According to r2SCAN meta-GGA, an O atom (bonded to 4 Ga; 3.88 Å from the defect) at an O vacancy holding one H (charge +1; as H on metal; the missing O was bonded to 3 Ga; nearest metals Ga at 1.9 Å, Ga at 2.1 Å, Ga at 2.3 Å, In at 3.0 Å and Ga at 3.4 Å) in amorphous ternary oxide containing indium and gallium in a mole ratio of 1 to 5 (remark: such values missed their lab check; a learned potential made the glass; the sign means little, as η is near 1) has a quadrupole coupling C_Q of ¹⁷O of 2.26 MHz and a field-gradient asymmetry η of 0.95.

At the r2SCAN meta-GGA level, an O atom (bonded to 1 In, 1 Ga and 1 Zn; 3.62 Å from the defect) at an O vacancy (charge 0; the missing O was bonded to 2 In, 1 Ga and 1 Zn; nearest metals Zn at 1.5 Å, Ga at 1.6 Å, In at 2.3 Å, In at 2.6 Å and Zn at 3.8 Å) in a-InGaZnO4 (low density, 5.53 g/cc) (remark: such values missed their lab check; a learned potential made the glass) shows a quadrupole coupling C_Q of ¹⁷O of -3.85 MHz and a field-gradient asymmetry η of 0.81.